Crystal; Space group; Case; Method; Remark; Ionisation energy [eV]
Hf3S4Se2; P31m; 2D sheet, 1-layer; rev-vdW-DF2; doubtful; 6.33
VRuO3; P-1; (010)-oriented surface, 4.2-Å-thick slab; DFT-r2SCAN; -; 5.35
IrSF; P3m1; sheet, 1 layer; rVV10; doubtful; 5.76
BaIrAlO6; P312; (11-20)-oriented surface, 5.1-Å-thick slab; DFT-PBEsol; -; 6.01
CuMoO4-III; P-1; (010)-oriented surface, 4.8-Å-thick slab; PBEsol+SOC; not the ground state; 6.90
TlCO2H; Pnna; (001)-oriented surface, 11.7-Å-thick slab; DFT-HSE06; -; 7.08
BeH2; I-42d; (110) surface, 5.6 Å film; mTASK; -; 8.59
Al2SiS; I-42d; (110)-oriented surface, 7.8-Å-thick slab; DFT-r2SCAN; -; 5.23
Sr2AsI; -; (11-20)-oriented slab, thickness: approx. 9 Å, indexing: ordered cell, substitution: N for outermost As; DFT-r2SCAN; -; 2.72
GaTaO4; Pnc2; (110) surface, 8.5 Å film; OFR2; -; 8.14
CsMoO3; P2_1/m; (001)-oriented surface, 14.2-Å-thick slab; TASK; -; 2.86
Hf3ZrS8; -; 2D sheet; WC; -; 6.38
half-Heusler TiRhSb; -; (110)-oriented surface, 8.6-Å-thick slab; DFT-HSE06; -; 4.57
MgPb2S2Se; P-3m1; (10-10)-oriented surface, 14.0-Å-thick slab; DFT-r2SCAN; -; 4.83
Zr3S3Se2Te; Cm; 2D sheet, 2-layer slab; HSEsol; doubtful; 5.57
Cs2RhF4Cl2; I4/mmm; (100) surface, 6.9 Å film; DFT-r2SCAN; -; 6.67